| Compound | System | Theory | Remark | Average bond length for the stretching mode [Å] |
|---|---|---|---|---|
| SiO2 (amorphous, surface OH: 4.1 nm⁻²) | band of the antisymmetric Si-O stretch of O bonded to two Si (mixed with the Si-O stretch of OH bonded to Si; the lower in wavenumber of 2 such; one mode per cell) at the reacting site after the step O-H* + O-SiMe2(NMe2)* → (O)2SiMe2* + HNMe2 (earlier: SiMe2(NMe2)2 binds at O-H and loses NMe2 as HNMe2), lateral cell size 1.5 nm² | PBEsol | one small patch, and a learned potential made the glass; the product may have lower forms | 1.662 |
| OH/H-terminated Si(100)-(2×1) (one of each per dimer, all OH on the same side of the dimer row) | band of the Si-O stretch of OH bonded to Si (one mode per cell) at the reacting site after the step O-H* + Hf(NEtMe)4 → O-Hf(NEtMe)3* + HNEtMe, lateral cell size 1.2 nm² | rev-vdW-DF2 | the product may have lower forms | 1.668 |